DFT results

crystal; symmetry; theory; result
ordered Ba₀.₅Ca₀.₅AuP; P3̄m1, trigonal; r2SCAN; volume 23 Å³ per atom
Hf9TiIn2; P4/mmm; r2SCAN; formation enthalpy -0.1 eV per atom
Ca₄MgPd₅; P4/mmm, tetragonal; r2SCAN; "Im ε_inter at ħω = 0.5 eV 52; Im ε_inter at ħω = 0.75 eV 53; Im ε_inter at ħω = 1 eV 43; Im ε_inter at ħω = 1.25 eV 19; Im ε_inter at ħω = 1.5 eV 11; Im ε_inter at ħω = 2 eV 6.9"
La₂ScInO; P4/mmm, tetragonal; r2SCAN; "NN Sc–O separation 2.19 Å; NN La–O separation 2.61 Å; NN La–In separation 3.40 Å"